Computed values

A substitutional cadmium impurity at the ruthenium site (CdRu) (site 2 of 2) in 9R-BaRuO₃ (R3̄m) (1-in-6 replacement) was studied in r2SCAN meta-GGA, where its lattice constant a equals 5.796 Å, its lattice constant c equals 22.07 Å, its mean distance from the doped site to its 6 nearest neighbours equals 2.253 Å and its change in volume per atom equals 4.010 %.

Within MGGAC, the (110) facet of tetragonal LaScAl₂ (P4/mmm) (film thickness 5.0 Å) is found to have a work function of 2.90 eV.

Within r2SCAN meta-GGA, a substitutional tin impurity at the bismuth site (SnBi) in triclinic Pd₂BiO₄ (P1̄) (1-in-4 replacement) is found to have a substitution energy of 0.26 eV.

A neutral Cu vacancy in Ca3Cu2O5 (Immm) (50-atom cell) was studied in DFT (PBEsol), where its density of states within about 0.4 eV of the Fermi level equals 0.175 states/eV per atom.

A substitutional tin impurity at the antimony site (SnSb) (site 3 of 4) in monoclinic In₃AlAs₂Sb₂ (Cm) (1-in-8 replacement) was studied in HSE06 hybrid DFT, where its substitution energy equals 1.17 eV.

Within r2SCAN meta-GGA, a substitutional iodine impurity at the tellurium site (ITe) (site 2 of 2) in trigonal Ge₆SSe₃Te₂ (P3m1) (1-in-6 replacement) is found to have a lattice constant a of 4.002 Å, a lattice constant c of 21.39 Å, a mean distance from the doped site to its 6 nearest neighbours of 3.197 Å and a change in volume per atom of 0.563 %.

A neutral Cu vacancy (12-fold site) in AuCu2 (P63/mmc) (36-atom cell) was studied in r2SCAN meta-GGA (remark: doubtful: the result may have an error that comes from the set-up or the analysis), where its mean outward shift of the defect site's first shell of neighbours equals -0.057 Å.

The (311) facet of purple plague (AuAl₂) (Fm3̄m) (film thickness 16.3 Å) was studied in DFT (PBEsol), where its surface energy equals 1.64 J/m².

Within HSE06 hybrid DFT, a substitutional zirconium impurity at the titanium site (ZrTi) in orthorhombic TiNbGaAl (Pmmm) (1-in-8 replacement) is found to have a density of states within about 0.4 eV of the Fermi level of 0.413 states/eV per atom.

Within r2SCAN meta-GGA, tetragonal Ta₄Pt (I4/m) is found to have a lattice constant a of 7.134 Å and a lattice constant c of 3.413 Å.

Within PET-OMat-S (machine-learned potential), Ti8Co5Ir3 (I4/mmm) is found to have a volume of 14.1 Å³ per atom.

The (100) facet of tetragonal SrCrNiP₂ (I4̄m2) (film thickness 7.6 Å) was studied in HSE06 hybrid DFT (remark: doubtful), where its computed band gap equals 0.00 eV.

Within HSE06 hybrid DFT, a substitutional copper impurity at the silver site (CuAg) (site 1 of 3) in monoclinic Y₃Ag₄InS₈ (C2/m) (1-in-8 replacement) is found to have a computed widest gap near the Fermi level of 1.978 eV and a computed gap between filled and empty levels of 1.978 eV.

A slab cut parallel to the (001) plane of Ta₁₀Nb (approx. thickness: 7 Å, orientation: {510} (parent cubic basis)) was studied in HSE06 hybrid DFT, where its computed band gap equals 0.00 eV.

Within r²SCAN+SOC, the (010) facet of orthorhombic Zn₃S₂Te (Imm2) (film thickness 11.9 Å) is found to have an electron affinity of 3.49 eV.

Sc6O5 (C2/m) was studied in r²SCAN+rVV10, where its density of states within about 0.4 eV of the Fermi level equals 0.480 states/eV per atom.

Within DFT-LDA, the (101) facet of tetragonal Ta₄NiP (P4/mcc) (film thickness 3.8 Å) is found to have a computed band gap of 0.00 eV.

A substitutional indium impurity at the zinc site (InZn) (site 1 of 3) in monoclinic Mg₂Zn₅O₇ (C2/m) (1-in-15 replacement) was studied in optB88-vdW (remark: doubtful: it includes the strain energy of another functional's geometry), where its substitution energy equals 1.38 eV.

A substitutional antimony impurity at the titanium site (SbTi) in 211 MAX phase Ti₂AlC (1-in-16 replacement) was studied in BEEF-vdW, where its substitution energy equals 4.26 eV.

Within r²SCAN+rVV10, a substitutional antimony impurity at the tellurium site (SbTe) (site 5 of 6) in trigonal MgCd₄ZnTe₆ (P3m1) (x_Sb = 16.7%) (remark: doubtful) is found to have a net spin moment of the cell of 0.188 μB and a largest spin moment on one atom of 0.071 μB.

Within PBEsol+DMFT, the (110) facet of tetragonal Mn₂NiAl₃ (P4/mmm) (film thickness 7.8 Å) is found to have a largest lasting moment of a d shell in the paramagnet of 3.327 μB and a largest instantaneous moment of a d shell of 3.504 μB.

A substitutional zirconium impurity at the scandium site (ZrSc) (3-fold site) in hexagonal Sc₄InN₃ (P6₃/mmc) (1-in-24 replacement) was studied in r2SCAN meta-GGA, where its substitution energy equals 0.45 eV.

The neutral selenium vacancy (VSe) (site 5 of 6) in triclinic TaMo₃Se₆Te₂ (P1) (24-site supercell) was studied in HSE06 hybrid DFT, where its density of states within about 0.4 eV of the Fermi level equals 0.078 states/eV per atom.

Within DFT (PBEsol), tetragonal La₂Zn₂AsSbO₂ (P4mm) is found to have an elastic constant C33 of 86.45 GPa, an elastic constant C44 of 23.61 GPa and a Poisson's ratio (Hill average) of 0.295.